Simulation summary

1. ZrPd6In in P4/mmm: DFT (r2SCAN) first-neighbor distance r(Pd–Pd) 2.81 Å, shortest Zr–Pd distance 2.81 Å, shortest Pd–In distance 2.83 Å
2. C22H18Br4O4 in C2/m: r2SCAN+rVV10 shortest H–O distance 0.98 Å, shortest C–H distance 1.08 Å, shortest C–O distance 1.23 Å, first-neighbor distance r(C–C) 1.36 Å, shortest C–Br distance 1.87 Å